orthorhombic HfSrTe3 in Pnma by r2SCAN+rVV10 → plasma frequency 0.38 eV, rms Fermi velocity 2.37 ×10⁵ m/s, resistivity times mean free path 896 ×10⁻¹⁶ Ω m², lowest plasma frequency 0.20 eV, highest plasma frequency 0.49 eV, resistivity times mean free path along best axis 571 ×10⁻¹⁶ Ω m²
monoclinic Cu2Eu2CaO6 in C2/c by HSE → calculated least direct gap 1.81 eV